r2SCAN+rVV10 gives one CO molecule in a-SiO₂ with a low mass density (guest at the saddle point in one glass model's migration bottleneck, inside a ring with 9 Si and 9 O members, centred 2.88 Å from the nearest atom before gas insertion, tightest contact C to O 2.85 Å) (remark: the glass is a bond-switching model) an overall charge on the molecule by Bader partitioning of -0.01 e, a molecular bond length d of 1.138 angstrom, a largest atomic displacement u_max (glass atoms only) of 0.11 angstrom and a host strain energy of 0.02 eV.
r2SCAN (VASP) gives the Se-on-Ge substitutional defect at the (0001)-plane I3 (T2) SF in germanium (Ge) in P6₃/mmc, No. 194 (q = 0, with respect to the same defect in the bulk) (remark: not checked against measurements) a site energy at 1.2 Å from the fault center (hexagonal stacking) of 0.119 eV, a site energy ΔE in a cubic (ABC) stacking environment, 2.1 Å from the central plane of the planar defect of 0.052 eV, a site energy ΔE in a cubic (ABC) stacking environment, 4.5 Å from the central plane of the planar defect of 0.079 eV, a site energy at 5.3 Å from the fault center (hexagonal stacking) of 0.152 eV and a site energy at 11.1 Å from the fault center (hexagonal stacking) of 0.000 eV.
ωB97M-V//PBE0-D3(BJ) gives gaseous V(NMe2)4 an electronic ground-state spin multiplicity of 2.
BEEF-vdW + harmonic transition-state theory on rescaled rev-vdW-DF2 geometries and vibrations gives outward diffusion of H at the Ni/Si-terminated NiSi(111) surface (axes b < a < c, the most weakly bound atom of an adsorbed layer of 10.4 H atoms/nm² (8 per cell), with the others left on the surface, from its most stable site 2.15 to 4.3 Å deep to that up to 2.15 Å deep, no tunneling) (remark: not checked against measurements) a log₁₀ k (T = 200 °C, k in s⁻¹) of 8.9, a log₁₀ k (T = 300 °C, k in s⁻¹) of 9.6 and a log₁₀ k (T = 400 °C, k in s⁻¹) of 10.1.
B3LYP-D4/C-PCM gives the intermediate in the aqueous cleavage of the Si-Si bond of Si(SiH3)(OH)2-SiH3 (a cluster model of silicon) by HF with HCl (3 further explicit waters, etchant at 1 mol/L, its parts already together, associative path; at this point: adduct) an interatomic distance r(Si-Si) for the bond to the departing group of 2.456 angstrom, a new Si–F bond length of 1.777 angstrom and an entering group–reaction centre–leaving group bond angle of 178 degrees.
ωB97M-V//ωB97X-D3(BJ) predicts that gaseous CH3SO (remark: not checked against measurements) has an EA_ad of 0.97 eV.
transition-state theory on rev-vdW-DF2//r2SCAN+rVV10 gives the reaction Mo(NMe2)4 → Mo(NMe2)3* + NMe2* (Mo(NMe2)4 = tetrakis(dimethylamido)molybdenum) at a full inhibitor layer of acetic acid (bound by AcOH → C2H3O* + O* + ½ H2; 3.9 per nm²) on clean (110) facet of Mo (supercell area 1.54 nm², p_gas = 10 Pa) (remark: not checked against measurements; from a constrained structure, not a true saddle; the adsorbed precursor is ionized, so this holds only at about one per cell; the inhibitors move aside, over an unknown barrier; the top may be a constrained point on the way into the layer; with estimated vibrations) a log10 of the forward rate constant from the adsorbed state (s⁻¹) at 250 °C of -6.3.
RPBE-D3//r2SCAN+rVV10 gives adsorption structure of O₂ on bare, non-hydroxylated α-Al₂O₃(0001) (molecular adsorbate, areal density 0.73 nm⁻²) (remark: not checked against measurements) an energy of adsorption, negative when adsorption is favorable of -0.19 eV.
PBE0-D3(BJ)//ωB97X-D3(BJ) predicts that the electron-induced loss of a singly charged hydrogen cation from gas-phase RuHCl₂ leaving neutral RuCl₂ and 2 free electrons (remark: not checked against measurements) has a thermochemical onset at 0 K of 15.88 eV.
r2SCAN gives an O atom (neighbours Ga at 1.87 Å (which has 4 O), Ga at 1.91 Å (5 O), Zn at 2.15 Å (4 O), Zn at 2.24 Å (3 O); 3.17 Å from the defect) at an O vacancy (charge 0; the missing O was bonded to 1 Ga and 3 Zn; nearest metals Ga at 1.6 Å, Zn at 1.8 Å, Zn at 1.8 Å, Zn at 3.1 Å and Ga at 3.4 Å) in a-InGaZnO₄ (cooling rate 3 K/ps) (remark: such values missed their lab check; a learned potential made the glass) a ¹⁷O quadrupolar coupling constant C_Q of 2.61 MHz and an asymmetry parameter of the nuclear quadrupole interaction of 0.26.
r2SCAN with spin–orbit coupling + Boltzmann transport with a constant relaxation time predicts that BaPd₂Sb₂ in I4/mmm, No. 139 (crystal structure from r2SCAN) (remark: the same calculation in r2SCAN missed its lab check on Hall coefficients for a constant mean free path; without dispersion, so weakly bound layers or chains may lie too far apart) has an ordinary Hall coefficient for B ∥ a and ωcτ ≪ 1 at 295 K (RH < 0 for electrons) of 2.53 ×10⁻¹⁰ m³/C, a weak-field ordinary Hall constant at 295 K for a c-axis field (positive if hole-like) of -0.946 ×10⁻¹⁰ m³/C and an orientation-averaged normal Hall coefficient at 295 K (low field, negative for n-type conduction) of 1.37 ×10⁻¹⁰ m³/C.
r2SCAN+rVV10//rev-vdW-DF2 predicts that *CH₂CHCHCH₂O + *O → *CH₂CHCCH₂O + *OH on Ru(101̄1) (remark: not checked against measurements) has a ΔE of reaction with adsorbates at infinite separation of 0.09 eV.
r2SCAN+rVV10 gives the reaction C4H4N* + H* → pyrrole at a full inhibitor layer of pyrrole (bound by pyrrole + OH* → C4H4N* + H2O; 3.3 per nm²) on a-HfO₂ (6.7 OH/nm²) (1.19 nm² supercell) (remark: one patch of a glass that a learned potential made) a QTAIM charge of the reacting Hf atom at the transition state of 2.66 e, a QTAIM charge of the reacting O atom at the transition state of -1.34 e, a QTAIM charge of the reacting H atom at the transition state of 0.57 e and a QTAIM charge of the reacting N atom at the transition state of -1.38 e.
HSE06 on r2SCAN geometries gives a Ga atom (bonded to 4 O; 4.00 Å from the defect) at an O vacancy holding one H (charge -1; as H on metal; the missing O was bonded to 1 In and 2 Ga; nearest metals Ga at 1.9 Å, Ga at 2.0 Å, In at 2.2 Å, In at 3.1 Å and Ga at 3.2 Å) in amorphous In-Ga oxide (In:Ga = 1:1) (remark: such values missed their lab check; a learned potential made the glass; it may ionize in a larger cell; metals trap two of the electrons, and in HSE06 such forms are almost never as stable as charge +1) a nuclear quadrupole coupling constant C_Q of ⁷¹Ga of 29.7 MHz.
optB88-vdW gives HBr on unpassivated C54-TiSi₂(001) (molecular adsorbate, areal density 0.64 nm⁻²) (remark: not checked against measurements; the thin slab distorts; the surface is metastable, as it has a lower form; at best metastable, as a reacted form is lower in r2SCAN+rVV10) an energy of adsorption, negative when adsorption is favorable of -0.60 eV.
r2SCAN-D4//PBE0-D3(BJ) gives the gas-phase reaction Pt(CH3)2(cod) → Pt(CH3)2 + cod (cod: 1,5-cyclooctadiene) (remark: not checked against measurements) a heat of reaction, ΔH, at 298 K of 240.1 kJ/mol.